Calculated properties

AlNaK2As2 [Ibam, orthorhombic] by PBE → bulk modulus B0 22 GPa
In3TeSeS [Cm, monoclinic], -1% isotropic strain within the (100) plane by PBE+D3(BJ) → CBM effective mass 0.10 m0
ordered Nb0.75Ta0.25O2 [Cmmm, orthorhombic] by LDA → average DOS within approximately ±0.4 eV of the Fermi level 0.475 states/eV per atom
layered NbLiO2 by GW (G0W0 from PBE) → theoretical energy gap 2.4 eV
Rh2ThSi2 [I4/mmm, tetragonal], +1.2% isotropic strain within the (100) plane by PET-OMat-S (machine-learned potential) → E(ε) − E(0) 3.799 meV per atom, ⟨σ∥⟩ (tension positive) 2.886 GPa
GeSi2O6 [C2], +2% uniaxial strain along [001] by HSE06@PBE → theoretical Eg (direct) 6.628 eV
MnTe [Fm-3m, cubic] by PET-OMat-S (machine-learned potential) (remark: not the ground state) → E_form -0.1 eV per atom [expt.: MnTe (NiAs type, P63/mmc): formation enthalpy = -111.3 kJ/mol, or -0.5768 eV/atom]
GeVCSn [P-4m2, tetragonal] by PET-OMat-S (machine-learned potential) → single-crystal elastic constant C44 21.31 GPa